Computed values

At the PBEsol level, In substituting for Ag in cubic DyAgCu4 (F-43m) (substituted fraction x = 1/4) shows a DOS spin polarization near EF of -61.97 %, a net spin magnetisation per cell of 19.54 μB and a largest atomic spin magnetic moment of 4.755 μB.
At the PBEsol level, trigonal Ba2NH (11-20) (P-3m1) (film thickness 5.8 Å) shows a computed direct band gap of 0.843 eV.
According to HSE06, the (10-10) surface of Mg3RuPd2Sn3 (P-62m) (6.6 Å film) has an electron work function of 4.3 eV.
According to MS-PBEl, tetragonal Rh5Cu (101) (P4/mmm) (film thickness 10.4 Å) (remark: doubtful: it includes the strain energy of another functional's geometry) has a γ_surf of 2.4 J m-2.
At the PBEsol level, W substituting for Zr (site 2 of 2) in LaZr4Se8 (R-3m) (1 in 16) shows a ΔE_sub of 3.8 eV.
At the PET-MAD-S 1.6 (machine-learned potential) level, neutral antisite Al on the Sr sublattice in orthorhombic SrAl (Cmcm) (32-atom supercell, Al-rich conditions) shows an energy of formation of 0.1 eV.
According to v2-sregTM, neutral antisite Zr on the Hf sublattice in tetragonal ScHfZr2 (P4/mmm) (32-atom supercell) has a density of states within about 0.4 eV of the Fermi energy of 1.429 states/eV per atom.
According to r²SCAN, monoclinic InSeO3F (010) (P21/m) (film thickness 10.2 Å) has a conduction band minimum below the vacuum level of 4.0 eV.
At the PBEsol level, a thin (100)-oriented layer of KNa2VSe4 (~11 Å thick, indexed on the ordered crystal's axes) shows a cell parameter a of 7.452 Å, a length of lattice vector b of 8.269 Å, an average nearest-neighbor distance of 2.540 Å and a z_max − z_min of the atomic positions of 10.31 Å.
At the PBEsol level, a neutral P interstitial in Al8PAs7 (R3) (64-atom cell) shows a net spin magnetisation per cell of 0.957 μB and a largest atomic spin magnetic moment of 0.127 μB.
At the r²SCAN level, monoclinic Ge5S2SeTe2 (010) (Cm) (film thickness 4.0 Å) shows an ionization potential (IP) of 5.1 eV.
At the HSE06 level, tetragonal Hf4GaSi (I422) shows a density of states within about 0.4 eV of the Fermi energy of 0.511 states/eV per atom, an isotropic shear modulus μ (Hill approximation) of 97.07 GPa, a polycrystalline Young's modulus (Hill) of 235.1 GPa, an elastic constant C11 of 247.0 GPa, an elastic constant C12 of 82.51 GPa and an elastic constant C13 of 72.56 GPa.
According to r²SCAN, Zr5Ti3O4 (Cm) has a density of states within about 0.4 eV of the Fermi energy of 0.374 states/eV per atom and a ΔE_mix vs. P-3m1 Ti2O and P-3m1 Zr2O of 57.71 meV atom⁻¹.
According to r²SCAN, tetragonal Mg4GaSn3 (P4/mmm) has a cell parameter a of 3.243 Å and a unit-cell edge length c of 16.96 Å.
According to HSE06, tetragonal CoPt5Ni4 (P4/mmm) (remark: doubtful) has an E_f of -0.4 eV per atom.
At the PBEsol level, rhombohedral PdNi2Sn4 (R-3m) shows an atomic volume of 19 A^3/atom.
According to OFR2, a neutral Sb-site vacancy (site 2 of 2) in monoclinic In3NPSb (Cm) (36-atom supercell, referenced to the pure elements) (remark: doubtful: it includes the strain energy of another functional's geometry) has an energy of formation of 0.9 eV.
At the HSE06 level, orthorhombic PbTe2 (001) (Pnnm) (film thickness 9.5 Å) shows a computed band gap of 1.1 eV.
According to HSE06, an atomically thin sheet of Ge2AlTaO6 has an ionization potential (IP) of 6.6 eV.
At the HSE06 level, the (110) surface of Mg4Pt2Ga3 (C2/m) (8.1 Å film) (remark: doubtful: it includes the strain energy of another functional's geometry) shows a γ_surf of 1.2 J m-2.
According to rev-vdW-DF2, a (100) film of TiNiSi2 (about 11 Å thick (on the ordered crystal's own axes)) has a density of states within about 0.2 eV of the Fermi energy of 0.762 states/eV per atom.
According to PBEsol+DMFT, a neutral Fe-site vacancy (site 2 of 2) in trigonal Sr2LaFe3O9 (P-3m1) (45-atom supercell) has a largest local d moment surviving at long times in the paramagnet of 3.776 μB and a largest unscreened (instantaneous) d-shell local moment of 3.932 μB.
According to LDA, orthorhombic Ti3Sn (remark: doubtful: it includes the strain energy of another functional's geometry) has an E_f of -0.3 eV per atom.
According to PBEsol+DMFT, tetragonal LaNiAs2 (100) (P4/nmm) (film thickness 9.9 Å) has a largest local d moment surviving at long times in the paramagnet of 0.147 μB, a largest unscreened (instantaneous) d-shell local moment of 1.006 μB and a mass enhancement m*/m of 1.238.